{"compound": "isolated slab with 6 metal-atom layers built from bulk P42/nmc ZrO2 in the (110) orientation", "system": "orientation given for a 3.6 × 3.6 × 5.2 Å bulk cell, each surface carrying 1 adsorbed HF per 26 Å²", "method": "HSE06 on r2SCAN+rVV10 geometries", "remark": "not checked against measurements; it may have no barrier to the lower form; sensitive to the arrangement of H; only metastable; the k-mesh can miss a band edge", "mean ionization potential (IP) of the top and bottom surfaces [eV]": 8.50, "EA (average of both surfaces) [eV]": 3.02, "calculated bandgap (counting any surface states) [eV]": 5.48}
{"compound": "m-Hf0.5Zr0.5O2 (001) slab in vacuum (P21/c, 4 cation layers)", "system": "Hf/Zr/Hf/Zr plane sequence, 2 O replaced per side per 27 Å² cell, with 2 F for every O removed", "method": "r2SCAN+rVV10", "remark": "not checked against measurements; the k-mesh can miss a band edge", "depth of the valence band maximum below the higher of the two surface vacuum levels [eV]": 9.65, "ionization energy (IE) on the side with the lower vacuum energy [eV]": 9.60, "electron affinity referenced to the higher of the slab's two vacuum levels [eV]": 5.12, "electron affinity of the surface with the lower vacuum level [eV]": 5.07, "calculated bandgap (counting any surface states) [eV]": 4.53}
{"compound": "freestanding (111)-oriented HfO2 thin film 5 cation layers thick, cut from the ferroelectric orthorhombic Pca2_1 phase", "system": "bulk P ∥ c, 1×2 cell, 1 × [OH⁻(ads) on the +P face, H⁺(ads) on the −P face] per 90 Å² cell", "method": "one-shot HSE06 on r2SCAN+rVV10 orbitals and geometries", "remark": "this method missed its lab check; sensitive to the arrangement of H; the k-mesh can miss a band edge", "ionisation energy from the bulk band edge (polarisation's positive face) [eV]": 7.37, "bulk-referenced IP on the negative side of the polarization [eV]": 8.28}
{"compound": "free-standing wz-ZnO(11-20) (bulk space group P6_3mc, thickness of 11 cation layers)", "system": "bare surfaces", "method": "r2SCAN+rVV10", "remark": "the same calculation in HSE06 missed its lab check; the k-mesh can miss a band edge", "IP (bulk VBM, average of both sides) [eV]": 6.26}